SD-Li2PO2N, calculated at 600 K by r2SCAN -> cutoff frequency for 50% of the phonon heat transport 109 cm^-1, cutoff frequency for 90% of the phonon heat transport 340 cm^-1
YSc(BO3)2 (space group R-3), calculated at 300 K by r2SCAN -> cutoff frequency for 50% of the phonon heat transport 84 cm^-1, cutoff frequency for 90% of the phonon heat transport 217 cm^-1
Y2NiRhO6 (space group P21/c), calculated at 300 K by r²SCAN+U -> cutoff frequency for 50% of the phonon heat transport 61 cm^-1, cutoff frequency for 90% of the phonon heat transport 198 cm^-1
orthorhombic Tb2TiO5, calculated at 300 K by r2SCAN -> cutoff frequency for 50% of the phonon heat transport 51 cm^-1, cutoff frequency for 90% of the phonon heat transport 138 cm^-1